Computed values

r²SCAN gives LiSr2Pb2 (space group C2/m, No. 12) an enthalpy of formation of -0.6 eV atom⁻¹.
r²SCAN predicts that ScMoB2 (space group Pmc21) has a volume per atom of 11 Å³/atom.
r²SCAN predicts that Ca2PtZn (space group P21/m, No. 11) has an unscreened Drude ħω_p of 4.26 eV, a minimum unscreened ħω_p over polarizations of 3.19 eV, a lowest bulk plasmon energy of 8.81 eV, a plasmonic figure of merit −ε′/ε″ at 633 nm of 0.28, a solar absorptivity of the opaque material of 40 % and a VLT (10 nm film) of 39 %.
r²SCAN+rVV10 gives Tl2Y2HfSe6 (space group C2/m, No. 12) an E_hull of 21 meV/atom, a cohesive energy of 4.87 eV atom⁻¹, a crystallographic density Dx of 6.36 g/cm3 and a heat of formation with spin-orbit effects included of -1.541 eV atom⁻¹.
r²SCAN+U predicts that ZnMn2(PO4)2·H2O (space group P21/c, No. 14) has a zinc electric field gradient (Vzz) of 5.31 ×10²¹ V/m², an electric field gradient asymmetry η at the zinc nucleus of 0.97, a modulus of the zinc nuclear quadrupole coupling e²Qq/h of 15.7 MHz and a highest Zn NQR frequency of 4.16 MHz.
r²SCAN predicts that Ti8Al4CN3 (space group P-3m1) has an ε2 at 3 eV excluding the intraband (Drude) term of 14 and an ε2 at 5 eV excluding the intraband (Drude) term of 15.
r²SCAN+U predicts that Cs3Mo6O2(PO4)2(P2O7)4 (space group P-1, No. 2) has an elastic constant C44 of 44.0 GPa, an elastic constant C55 of 26.8 GPa, an elastic constant C66 of 26.3 GPa, an elastic constant C14 of -2.8 GPa, an elastic constant C15 of 0.0 GPa and an elastic constant C16 of 8.3 GPa.
r²SCAN+rVV10 gives K3Er2YS6 (space group C2/m, No. 12) an average electron effective mass of 0.55 m_0.
r²SCAN gives La3Fe2Sn4 (space group C2/m, No. 12) a modulus of rigidity of 31.2 GPa, a Young's modulus of 80.6 GPa, a Poisson's ratio ν of 0.29, a crystallographic density Dx of 6.98 g/cm3, a bulk modulus of 62.4 GPa and a universal anisotropy index A^U of 1.6.
r²SCAN predicts that ordered Zr0.5Ti0.5Nb (space group P4mm, No. 99) has a dNN(Nb–Nb) of 2.81 Å, a NN Ti–Nb separation of 2.83 Å and a NN Zr–Nb separation of 3.01 Å.
r²SCAN+rVV10 predicts that C18H24Br4I2S8 (space group C2/m) has a Br 4p orbital occupancy per atom of 5.4 and a band center ε_4p − E_VBM of occupied Br states of -1.85 eV.
GW (G0W0@HSE06) gives pyrochlore Y2V2O7 a computed minimum direct band gap of 2.35 eV, a computed E_gap with SO coupling of 2.17 eV, an energy separation between the spin-up and spin-down valence band maxima of 1.26 eV, an energy separation between the spin-up and spin-down conduction band minima of 0.75 eV, a quasiparticle residue at the top of the valence band of 0.74 and a Z(CBM) of 0.75.